SrCa<sub>3</sub>Rh (P-1, no. 2) by GGA-PBEsol => volume 34 Å^3/atom
SnLa<sub>2</sub>PbO<sub>6</sub> (R3, no. 146) by GGA-PBEsol => volume 16 Å^3/atom
Ca<sub>2</sub>Ge<sub>3</sub>O<sub>8</sub> (C2/m, no. 12) by rigid-ion Morse (force field) => volume 12 Å^3/atom
V<sub>3</sub>P (I-4, no. 82) by PET-OMat-S (machine-learned potential) => volume 13 Å^3/atom